Calculated properties

Calculations on AgGa2NaTe4 [I-42m, No. 121] with DFT (PBEsol) yield a formation enthalpy of -0.32 eV/atom.
Calculations on a neutral missing sulfur atom (v_S) (next to 2 Mo and 1 Nb) in a sheet of Mo2NbS10W2 (30-atom supercell, referenced to the pure elements) with HSE06 hybrid DFT (remark: doubtful: it includes the strain energy of another functional's geometry) yield an E_f of 2.90 eV.
Calculations on a neutral O interstitial in ZnAl [P4/nmm] (32-atom cell) with AM05 (remark: doubtful) yield an electronic density of states near the Fermi level (within about 0.4 eV) of 0.327 states/eV per atom.
With r2SCAN meta-GGA, we obtain for a substitutional bismuth impurity at the antimony site (Bi_Sb) (4-fold site) in GeLa2Ni4Sb3 [P-4m2, No. 115] (on 1 of 12 sublattice sites) an energy of substitution of 0.92 eV.
Calculations on Sr3CaAg8 [C2] with optPBE-vdW yield an electronic density of states near the Fermi level (within about 0.4 eV) of 0.395 states/eV per atom.
Calculations on a substitutional zirconium impurity at the tantalum site (Zr_Ta) in B4MnNbTa [Imm2, No. 44] (on 1 of 5 sublattice sites) with r2SCAN meta-GGA yield an electronic density of states near the Fermi level (within about 0.4 eV) of 0.230 states/eV per atom, a spin polarization ratio near the Fermi energy of -6.05 %, a total magnetic moment per cell of 12.91 Bohr magnetons and a largest atomic spin magnetic moment of 2.809 Bohr magnetons.
Calculations on a neutral Sn-on-Ge antisite (site 5 of 7) in SnGe11 [Pmm2] (24-atom cell) with r2SCAN meta-GGA yield an average outward relaxation of the first-neighbor shell around the defect of 0.124 Å and a largest displacement of a host atom of 0.135 Å.
With HSE06 hybrid DFT, we obtain for AuBiCaSe3(010) surface [P21/m, No. 11] (film thickness 4.0 Å) an E_vac − E_VBM of 5.79 eV.
Calculations on Ag3Ga2Sr [C2/m, No. 12] with PET-OMat-S (machine-learned potential) yield a mean atomic volume of 22.0 Å³ per atom.
Calculations on CdHg2S3(010) surface [Cc, No. 9] (film thickness 6.2 Å) with HSE06 hybrid DFT yield an average distance from each atom to its closest neighbor of 2.479 Å, a vertical distance between the film's topmost and bottommost nuclei of 4.436 Å and a minimum distance between any two atoms of 2.447 Å.
Calculations on AsTeU(100) surface [P4/nmm, No. 129] (film thickness 4.1 Å) with PBEsol+SOC (remark: doubtful) yield a γ_surf of 0.84 J m-2.
Calculations on a two-dimensional (2D) nanosheet of Hf3Te8Ti [R-3m, No. 166] (3L) with rVV10 yield a cleavage energy of 0.40 J m-2.